Calculated properties

formula; case; theory; remark; electron affinity [eV]
ordered In0.5Ga0.5Se; two-dimensional (2D) nanosheet; HSE06@PBE; doubtful; 3.85
Bi2InSbSe6; two-dimensional (2D) nanosheet; PBEsol+D3(BJ); doubtful; 5.02